DFT results

At the transition-state theory on optB88-vdW//r2SCAN+rVV10 (no better than guessing on published processes) level, the initial uptake of MoO2Cl2 after the inhibitor 3-hexyne (100 Pa; a layer with a one-molecule gap in each cell wherever it stays) on clean (110) surface of tungsten in comparison with amorphous HfO2 bearing 6.7 OH per square nanometer (10 Pa precursor partial pressure) (remark: r2SCAN+rVV10 missed its lab check on sticking probabilities; first steps on ideal surfaces, not a film's selectivity; one patch of a glass that a learned potential made; this approach missed its lab check on selectivity; uptake on W(110) may be too high) shows a log10 of the W(110)/HfO2 uptake rate ratio at 250 °C of 0.0, a log10 of the W(110)/HfO2 uptake rate ratio at 400 °C of 0.0 and a log10 of the W(110)/HfO2 uptake rate ratio at 550 °C of 0.1.